Calculations on rhenium substituting for silicon in 3C-SiC [F-43m] (defect charge +1, spin moment 2 μB, concentration 1·10²⁰ cm⁻³, RTA solution at T = 300 K, neglecting scattering by free electrons and holes) with PBEsol (partly with r2SCAN force constants) + T-matrix and Boltzmann transport (remark: the same calculation in r2SCAN missed its lab check on dopants that give free carriers; the defect's scattering is probably a little low; leaves out scattering by the defect's spin or reorientation) yield a phonon frequency f_50 at 50% of the accumulated κph of 6.2 THz and a Λph at 50% cumulative κph of 83 nm.
With B3LYP-D4/C-PCM, we obtain for the first intermediate of Si-N bond cleavage by H3PO4 in the silicon nitride cluster model Si(NH2)2(OH)-NHSiH3 in water (no further explicit waters, etchant at 1 mol/L, associative path; at this point: adduct) a silicon–nitrogen separation along the bond to the leaving group of 1.720 Å.
With optB86b-vdW on r2SCAN geometries, we obtain for vacancy-mediated migration of niobium in hexagonal Pd2Si [P-62m] (substitutional on the Pd site, paired with V_Pd) (remark: not checked against measurements; activation energies built on it missed their lab check) an Em in the (001) plane of 1.87 eV and an energy of the highest solute–vacancy exchange transition state above the lowest-energy solute–vacancy pair of 1.87 eV.
Calculations on an O atom (bonded to 2 In and 2 Ga; 2.57 Å from the defect) at an O vacancy holding one H (charge +1; as H on metal; the missing O was bonded to 2 In and 1 Ga; nearest metals Ga at 1.8 Å, In at 2.2 Å, In at 2.3 Å, In at 3.6 Å and Ga at 3.7 Å) in amorphous multicomponent oxide with In, Ga and Zn cations in a mole ratio of 3:2:1 with HSE06 on r2SCAN geometries (remark: such values missed their lab check; a learned potential made the glass) yield a nuclear quadrupole coupling constant C_Q of ¹⁷O of 1.08 MHz.
Calculations on the etch step (*N)2(*NH)SiH + HF(g) → (*N)(*NH)SiHF + *NH (HF breaking the Si-N back bond (to *N)) on β-Si3N4(0001) surface with 6.0 Si-H and 6.0 NH groups per nm² (periodic slab with a lateral area of 1.50 nm²) with HSE06-D3(BJ)//r2SCAN+rVV10 (remark: not checked against measurements) yield a pre-reaction adsorption energy (negative = favorable) of -0.46 eV, an energy change on forming the product from the separated reactants of 0.05 eV and a reaction energy ΔE at the best site identified (product minus isolated reactants) of -0.34 eV.
Calculations on a free-standing (110) film of 10 cation layers cut from rock salt (Fm-3m) GaN (2×2 cell, with 5 H2O taken up on each face per 50 Å² cell) with r2SCAN+rVV10 (remark: not checked against measurements) yield an effective coordination number (ECN) in cation layer 1 from the surface, top and bottom averaged of 4.6, an effective coordination number (ECN) in cation layer 2 from the surface, top and bottom averaged of 5.1, an effective coordination number (ECN) in cation layer 3 from the surface, top and bottom averaged of 5.75, an effective coordination number (ECN) in cation layer 4 from the surface, top and bottom averaged of 5.9 and an effective coordination number (ECN) in cation layer 5 from the surface, top and bottom averaged of 6.0.
With DD-RSH-CAM, we obtain for Ni on In's site in InAl3As4 [P-43m] (an ordered alloy) (remark: may be too deep; less sure for a partly filled d or f shell; this method missed its lab check) a (0/1−) charge transition level above the VBM of 0.22 eV and a (0/1−) charge transition level below the CBM of 2.03 eV.
With r2SCAN with semicore states, we obtain for a Ga atom (bonded to 5 O at 1.88 to 2.05 Å) in amorphous Ga-Zn oxide (Ga:Zn = 5:1) (defect-free, quenched sample 7) (remark: such values missed their lab check; a learned potential made the glass) a nuclear quadrupole coupling constant C_Q of ⁷¹Ga of 20.7 MHz.
With PBEsol ΔSCF on r2SCAN+rVV10 geometries, we obtain for a surface O atom (bonded to Si, and to Si of the adsorbate; level with the adsorbate-free surface's top heavy atom) beside the adsorbed product of the step O-H* + SiH3(NiPr2) → O-SiH3* + HNiPr2 on dimerized (100) face of Si0.5Ge0.5, each dimer carrying OH on its silicon atom and H on its germanium atom, with the OH groups zigzagging from side to side along the row (surface concentration Γ = 0.82 nm⁻²) (remark: its lab check passed, but had no case like this; one random arrangement of the alloy; the product may have lower forms) an O 1s core ionization energy (relative to the vacuum level of the surface with no adsorbate, calibrated using one experimental peak) of 536.11 eV.
Calculations on dissociation of adsorbed SiH3N(CH3)2 into adsorbed N(CH3)2 and SiH3 on the Si-terminated (112) surface of tetragonal MoSi2 carrying 8.1 CO per nm² (simulation cell of 1.24 nm² in the surface plane) with harmonic transition-state theory on rev-vdW-DF2 (remark: this method missed its lab check on clean surfaces' barriers; the layer has a lower arrangement that the search missed; the surface itself rearranges; counts from the reactant's rearranged layer; the top may be too high, as its layer is in a higher form than the reactant's; may include a further rebuilding of the surface; may be too fast, as any rise to the separated fragments isn't counted) yield a log10 of the unblocked reaction probability per gas-surface encounter at 300 °C (no blocking by the layer) of -23.3.
Calculations on substitutional Sc at a top-layer Si site of the Si-terminated NbSi2(10-12) surface with RPBE on rescaled rev-vdW-DF2 geometries (remark: the same calculation in rev-vdW-DF2 missed its lab check on pure metals) yield a substitution energy of Sc for Si relative to bulk Sc and bulk Si of 0.56 eV and an energy of segregation from the corresponding site 4.1 Å deep to this site (negative if favorable) of -0.80 eV.
Calculations on amorphous WSi2 with one added Mg atom (relaxed from the largest voids, site-averaged) with PBEsol on r2SCAN geometries (remark: not checked against measurements; a learned potential made the glass) yield a solution energy relative to bulk Mg of 0.01 eV.
Calculations on La,V co-doped antipolar orthorhombic Pbca HfO2 with 6.25% La and 6.25% V on the cation sites (zero stress, one Hf28La2V2O64 special quasirandom structure (SQS)) with r2SCAN+rVV10 yield a Q_Bader(La), mean of 2.15 e, a Q_Bader(Hf), mean of 2.73 e, a Q_Bader(V), mean of 2.34 e and a Q_Bader(O), mean of -1.33 e.
With LAK on r2SCAN geometries, we obtain for an O atom (bonded to 2 Ga and 1 Zn; 3.01 Å from the defect) at interstitial H (charge -1; as a hydroxyl; nearest metals Zn at 2.5 Å, Ga at 2.5 Å, Zn at 2.5 Å, Ga at 2.6 Å and Ga at 3.0 Å) in amorphous ternary oxide containing gallium and zinc in a mole ratio of 1 to 1 (remark: such values missed their lab check; a learned potential made the glass; metals trap two of the electrons; includes a lasting rearrangement of the glass) a nuclear quadrupole coupling constant C_Q of ¹⁷O of 5.62 MHz.
Calculations on an MFM capacitor at V = 0 (film: Pca21 ZrO2 (111), both electrodes: Ru (0001)) (6 cation planes thick, hcp Ru strained to fit the film, abrupt single-domain model, polarization counted from cubic fluorite, with 1/2 N added for each outermost cation at its top interface, at the top electrode) with r2SCAN+rVV10 (remark: this method missed its lab check; includes any change in the interface's bonding) yield a change in electron Schottky barrier height on polarization reversal (P away from minus toward the electrode) of -0.13 eV and an effective interfacial screening length of -0.016 Å.
Calculations on Pd at the coincidence interface of Ru(0001) with bcc Ta(110) (one solute atom per 0.76 nm², matched at 6:5 surface cells, rotated by 19.5°, Ta strained by 0.2% and -1.8%) with r2SCAN meta-GGA (remark: not checked against measurements; an idealized interface, with no sites tried inside the Ta; the conductor would break within itself first) yield an impurity segregation energy at the cleaved Ta surface with respect to a substitutional site in the Ru bulk (negative values favour segregation) of -1.72 eV.
With HISS, we obtain for nickel substituting for aluminum in alpha-Al2O3 [R-3c] (spin state with total moment 1 μB for defect charge 0 and 2 μB for defect charge -1) (remark: such values missed their lab check) a vertical optical emission energy, conduction band to defect, charge 0 before capture of 5.48 eV, a vertical photoionisation energy for electron release from charge state -1 of 8.39 eV, a vertical optical emission energy, defect to valence band, charge -1 before capture of 1.06 eV and a vertical photoionisation energy for hole release from charge state 0 of 3.97 eV.
Calculations on interstitial platinum in tetragonal TiTaN2 [I41/amd] (alloy with ordered site occupancies) with RPBE on r2SCAN geometries (remark: not checked against measurements; it pushes an atom of N off its site) yield a solution energy of Pt relative to bulk Pt of 8.49 eV.
Calculations on an O atom (bonded to 4 In; 3.94 Å from the defect) at an O vacancy (charge +2; the missing O was bonded to 2 In and 2 Zn; nearest metals Zn at 2.3 Å, In at 2.4 Å, In at 2.4 Å, Zn at 2.7 Å and In at 3.8 Å) in amorphous ternary oxide containing indium and zinc in a mole ratio of 5 to 1 with LAK on r2SCAN geometries (remark: such values missed their lab check; a learned potential made the glass) yield a nuclear quadrupole coupling constant C_Q of ¹⁷O of 2.36 MHz.
Calculations on TiB2 [P6/mmm] (AlB2-type structure, in tension along [0001], other stresses relaxed) with r2SCAN meta-GGA yield a relative change in volume ΔV/V0 under 15% tensile strain of 12.0 %, a relative change in volume ΔV/V0 under 17.5% tensile strain of 14.1 %, a relative change in volume ΔV/V0 under 20% tensile strain of 16.1 %, a relative change in volume ΔV/V0 under 22.5% tensile strain of 18.2 % and a relative change in volume ΔV/V0 under 25% tensile strain of 20.4 %.
Calculations on a Ga atom (bonded to 5 O; 3.19 Å from the defect) at an O vacancy (charge +2; the missing O was bonded to 4 Ga; nearest metals Ga at 2.0 Å, Ga at 2.1 Å, Ga at 2.5 Å, Ga at 2.7 Å and Ga at 3.1 Å) in amorphous Ga2O3 with r2SCAN meta-GGA (remark: such values missed their lab check; a learned potential made the glass) yield a nuclear quadrupole coupling constant C_Q of ⁷¹Ga of -12.3 MHz and an asymmetry ηQ of the quadrupole coupling tensor of 0.83.
Calculations on V migration by the vacancy mechanism in RhAl [Pm-3m] (on Al's site, paired with a vacancy of Al) with RPBE on r2SCAN geometries (remark: the same calculation in r2SCAN missed its lab check) yield a diffusion activation energy at constant vacancy concentration of 2.54 eV.
With rev-vdW-DF2, we obtain for the band of the rock of CH3 bonded to Si (mixed with the antisymmetric Si-C stretch of CH3 bonded to Si; the 2nd highest in wavenumber of 3 such; 2 modes per cell) at the reacting site before the step O-SiMe3* + BCl3 → O-BCl2* + SiMe3Cl (earlier: SiMe3(NMe2) binds at O-H and loses NMe2 as HNMe2) on α-cristobalite SiO2(101) slab bearing 4.9 single silanols (≡Si-OH) per square nanometer of surface (lateral cell size 1.6 nm²) (remark: such values missed their lab check in r2SCAN+rVV10) a mean harmonic wavenumber weighted by IR intensity of 748 1/cm.
Calculations on the reaction Rh(C2H4)2(acac)* → Rh(CH3C(O)CHC(CH2)O)(C2H4)2* + H* on Rh(111) precovered with 5.7 NH per nm² (1.57 nm² cell, acac: acetylacetonate) with optB88-vdW//rev-vdW-DF2 (remark: the same calculation in rev-vdW-DF2 missed its lab check on clean surfaces' barriers; the barrier may be far too high, as the path may not begin at the reactant's lowest pose) yield a forward activation barrier from the adsorbed reactant of 1.47 eV.